DFT results

crystal  case  method  remark  equilibrium charge state with E<sub>F</sub> = E<sub>VBM</sub> of Si<sub>0.5</sub>Ge<sub>0.5</sub> [e]  equilibrium charge state with E<sub>F</sub> at the conduction band edge of Si<sub>0.5</sub>Ge<sub>0.5</sub> [e]
threefold-coordinated Ge with two Si and one Ge neighbours and an unpaired dangling bond, near SiO<sub>2</sub> on relaxed Si<sub>0.5</sub>Ge<sub>0.5</sub>(001)  depth in Si<sub>0.5</sub>Ge<sub>0.5</sub> = 0.5 Å, relative to interface 2  HISS  one site in one model; shallow levels aren't counted  0.00  -1
interstitial H near the interface of pseudomorphic Si0.5Ge0.5 on Si(001)  6.8 Å into the Si from interface 1, bonded to 2 Si at charge +1, bonded to 1 Si at charge -1  TASK  one site in one model; shallow levels aren't counted  1  -1